Simulation summary

cubic Sc2O3 [Ia-3], point defect Al_Sc, lowest-energy configuration for each charge state by r2SCAN (remark: the supercell may bias an open shell's anisotropy; not checked against measurements) -> lowest eigenvalue of the elastic dipole tensor in charge state -1, with the Fermi level at the VBM (positive for lattice expansion) -7.8 eV, median eigenvalue of Pij for q = -1 and EF = Ev (positive = lattice expansion) -6.1 eV, maximum eigenvalue of the elastic dipole tensor Pij for q = -1 and EF = E_VBM (positive = expansive) -4.9 eV
4H-SiC, point defect v_Si, 4H polytype, charge -2, spin 1, on the quasi-cubic site of Si, about Cs symmetry, nucleus: Si with 4 C at 1.82 to 1.90 Å, 4.89 Å from the atom with the most spin, mean of 2 alike by PBEsol on HSE06 geometries (remark: not fully relaxed) -> integrated spin magnetization in the atom's Voronoi volume 0.012 electrons
amorphous InGaZnO4 with 6.9 OH per nm², etch step *Ga + *OH + HF(g) + NH3(g) → *Ga-F + H2O(g) + NH3(g) (HF turning OH into H2O, with NH3 as the proton's relay, with its F going to Ga), 1.16 nm² cell by r²SCAN+rVV10 (remark: not checked against measurements; a higher saddle may lie on the way; one patch of a glass that a learned potential made; the product is barely a minimum; the saddle covers only a later part of the step; the saddle covers only part of the step; the surface is metastable, as it has a lower form) -> energy barrier of the back reaction from the adsorbed products 0.01 eV
gaseous Si(NEt2)4 by PBE0-D3(BJ) -> dipole moment 0.00 D, HOMO level -5.80 eV, calculated energy difference between the LUMO and the HOMO 5.64 eV, E_ZPE 1474.0 kJ/mol, molar entropy under standard conditions of pressure, 298 K 733 J/(mol K), wavenumber of the strongest IR-active mode in the harmonic approximation 3123 cm^-1
isolated system of one neutral magnesium atom and one neutral indium atom, collision treated classically, repulsive wall only, lowest state found, as a function of relative translational energy by scalar-relativistic ωB97M-V (remark: not checked against measurements) -> MTCS at 100 eV 3.73 Å², MTCS at 300 eV 2.25 Å², MTCS at 1000 eV 1.10 Å², MTCS at 3000 eV 0.524 Å²
ordered Hf0.5Zr0.5O2 [Pc], v_O-v_O complex, polar orthorhombic phase, Hf and Zr in alternate (001) planes, charge -1, spin 1/2, on the O site with 2 Hf and 2 Zr at a mean 2.19 Å and the O site with 2 Hf and 2 Zr at a mean 2.19 Å, about C1 symmetry, nucleus: Zr with 5 O at 2.12 to 2.28 Å, with the most spin by HSE06 (remark: hardly checked against measurements for such a metal; this charge is never the stable one; the orbital term is left out, and may be large; the isotropic part lacks core polarization) -> ⁹¹Zr dipolar hyperfine term T (A∥ = a_iso + 2T) 10.5 MHz
gaseous MoOF⁻, triplet, anion of: fluorooxomolybdenum by ωB97M-V//ωB97X-D3(BJ) (remark: the singlet is spin-contaminated, so the true gap is probably about twice this) -> ΔE_elec(singlet − triplet) 0.39 eV
Ta [Im-3m], Rh solute–vacancy exchange jump into a neighboring Ta site, jump distance 2.86 Å, fractional displacement (0.5, 0.5, 0.5) by r²SCAN + a wind-force scattering model (remark: this method missed its lab check; its sign is often wrong in transition metals) -> electron-wind parameter K = ρZ_wind for I ∥ jump vector, counted negative when the wind drives the atom along the electron flow 67 μΩ cm
bare Cu(111) surface, tricarbonyl(2,3-dimethylbutadiene)ruthenium adsorbed on a full inhibitor layer of butylphosphonic acid (bound by BuPO3H2 → PC4H10O3* + ½ H2; 5.4 per nm²), surface cell area 1.48 nm² by transition-state theory on optB88-vdW//r²SCAN+rVV10 (remark: not checked against measurements; with estimated vibrations) -> log10(k_des/s⁻¹) for molecular desorption at 150 °C 12.7
SiCl4 adsorbed on α-cristobalite SiO2(101) with 4.9 OCH3 per nm², coverage 0.61 per nm², reacted: split into SiCl3 (on O) and CH3Cl (with CH3 from the surface, unbound), 1 Si-Cl bond opened by ωB97M-V//r²SCAN+rVV10 (remark: not checked against measurements; other products may be lower) -> reactive chemisorption energy, gas-phase reference (negative = exothermic) -1.27 eV
HfSi2 [Cmcm], vacancies created by randomly removing Si atoms, 9% of Si sites, equivalent to 5.9 per 100 total lattice sites by PBEsol -> D_calc 8.10 g cm⁻³, (V − V_perfect)/V_perfect at equal number of lattice sites (uncertainty ≥ 0.5 pp) -1.2 %
gaseous MgH(NH2)⁻, doublet, anion of: amidohydridomagnesium by ωB97X-D3(BJ) (remark: the ion is at best metastable) -> ZPE 0.749 eV, lowest harmonic frequency 238 cm^-1, highest harmonic frequency ω_max 3634 cm^-1